First-principles data

amorphous mixed oxide of indium, gallium and zinc in the atomic proportions 1:3:6, Zn atom (bonded to 5 O; 3.97 Å from the defect) at an O vacancy holding two H (charge +2; as one H on metal and a hydroxyl; the missing O was bonded to 1 Ga and 3 Zn; nearest metals Ga at 1.7 Å, Zn at 2.0 Å, Zn at 2.1 Å, Zn at 2.4 Å and Ga at 3.3 Å) by HSE06 on r²SCAN geometries (remark: such values missed their lab check; a learned potential made the glass; includes a lasting rearrangement of the glass) -> quadrupole coupling C_Q of ⁶⁷Zn 28.6 MHz
reaction Ti(CH3CH(CH2)CH3)CpCl2* + H* → TiCpCl2* + CH3CH(CH3)CH3* on Al-terminated γ-TiAl(110) by rev-vdW-DF2 (remark: this method missed its lab check; the barrier may be far too high, as the path may not begin at the reactant's lowest pose) -> activation barrier from the separately adsorbed reactants 1.35 eV
gaseous La(SiH3)Cl2, name: dichloro(silyl)lanthanum by ωB97X-D3(BJ) -> Hirshfeld charge on the La atom 0.91 e, Hirshfeld charge on the silyl ligand -0.28 e, Hirshfeld charge on each Cl atom -0.32 e
gas-phase diatomic VF dissociating to V + F by ωB97M-V//ωB97X-D3(BJ) (remark: not checked against measurements; a ground state's spin is unsure) -> bond dissociation energy at 0 K 5.55 eV
pristine p(2×2)-reconstructed Si(100) with buckled dimers, C atom (bonded to H, 2 C and Hf; one of 5 alike) of intact adsorbed HfCp(NMe2)3, 0.85 nm⁻² coverage by PBEsol ΔSCF on r²SCAN+rVV10 geometries (remark: its lab check passed, but had no case like this; partly dissociated, with a bond stretched by over 18%; less sure, as electrons probably drifted into a level that the hole pulls down) -> core-level C 1s binding energy (from the vacuum level of the adsorbate-free surface, calibrated to one measured line) 290.35 eV
low-density a-InGaZnO4 model with ρ = 5.53 g·cm⁻³, O atom (bonded to 2 In and 1 Ga; 2.93 Å from the defect) at interstitial H (charge +1; as a hydroxyl; nearest metals In at 2.6 Å, In at 2.6 Å, Ga at 2.8 Å, Zn at 3.1 Å and In at 3.1 Å) by r2SCAN (remark: not checked against measurements; a learned potential made the glass; includes a lasting rearrangement of the glass; without the cell's charged background, about 0.2 eV higher per unit of positive charge; with the core hole its sign may differ) -> initial-state O 1s binding-energy shift (relative to its element's mean in the defect-free film) -0.14 eV, initial-state O 1s binding-energy shift (relative to the same atom without the defect) -0.23 eV
a free-standing (011) film of 7 cation layers cut from polar orthorhombic (Pca21) Hf0.5Zr0.5O2, polar axis c, Hf and Zr in alternate planes, bare by r²SCAN+rVV10 (remark: not checked against measurements; it may have no barrier to the lower form; only metastable) -> mean cation Bader charge in cation layer 7 (counted from the polarization's positive face) 2.61 e
Hf–N hydrolysis step in wet etching of surface-oxidized hafnium nitride by aqueous acid (H3O⁺ on the Hf(OH)3-NH2 cluster), 3 additional explicit water molecules, 1 M etchant, hydrolysis by LC-ωPBE-D3(BJ)/SMD//B3LYP-D4 (remark: this method missed its lab check; the change with temperature is unreliable; the metal has fewer neighbors than in many solids, so may react far more easily than its film; the metal may hold too few waters; ωB97M-V's barriers on metals are below measured ones) -> log10 of the Eyring rate per bond in s⁻¹ (80 °C, 1 mol/L of etchant) 5.1, log10 of the Eyring rate per bond in s⁻¹ (160 °C, 1 mol/L of etchant) 6.6